DFT results

We ran r2SCAN+D3(BJ)-ATM on the InAgSr3 (001) surface (No. 63) (8.5-Å-thick slab) and found that its work function φ is 2.9 eV. When the AuNbZr2 (110) surface (No. 123) (9.7-Å-thick slab) is calculated with DFT-r2SCAN, the work function φ is 4.1 eV. When V2Ti2C3 (No. 12) is calculated with DFT-r2SCAN, the E_f is -0.9 eV atom⁻¹. When a Te-on-Br substitution in CsGeBiBr6 (No. 149) (substituted fraction x = 1/18) is calculated with DFT-r2SCAN, the total spin magnetic moment of the cell is 0.999 μB and the maximum local spin moment is 0.419 μB. When the MgCa4Te5 (11-20) surface (No. 166) (6.6-Å-thick slab) is calculated with DFT-PBEsol, the conduction band minimum below the vacuum level is 3.1 eV. When the Pt5V4Ti (110) surface (No. 123) (3.8-Å-thick slab) is calculated with DFT-r2SCAN, the surface energy per unit area is 2.5 J m⁻². When the PtRh2 (0001) surface (No. 164) (19.9-Å-thick slab) is calculated with DFT-HSE06, the calculated energy band gap is 0.0 eV. When the (001) surface plane of potassium hexafluoroantimonate(V) (KSbF6) (No. 225) (13.6-Å-thick slab) is calculated with PBEsol+D3(BJ), the surface energy per unit area is 0.2 J m⁻². When GaAl3HgSb4Te (No. 6) is calculated with DFT-PBEsol, the calculated energy band gap is 0.4 eV. We ran DFT-HSE06 on CaLaCuSSe2 (Cmcm) and found that its calculated widest DOS gap near the Fermi level EF is 1.860 eV and its calculated E_LUMO − E_HOMO is 1.860 eV. When the AlGaPtSc (110) surface (No. 36) (11.5-Å-thick slab) is calculated with r2SCAN-L (remark: doubtful: it includes the strain energy of another functional's geometry), the surface energy per unit area is 1.7 J m⁻². We ran HSE12+SOC on the (11-20) surface of Ni2AuSn2 (P3m1) (6.4 Å film) (remark: doubtful) and found that its mean density of states in a window of roughly ±0.2 eV centred on EF is 0.356 states/eV per atom.